Computed values

Q: What does vdW-DF2 give for (hexafluoroacetylacetonato)(vinyltrimethylsilane)copper adsorbed on bare Cu(111) (associative (non-dissociative) adsorption at 0.67 nm⁻²) (remark: partly dissociated, with a bond stretched by over 18%)?
A: The shortest bond from adsorbate Cu to surface Cu is 2.56 Å.